Simulation summary

## Fe2 K2 O3 (I213, No. 199)
PBE+U results
magnetization M: 0.00 μ_B/atom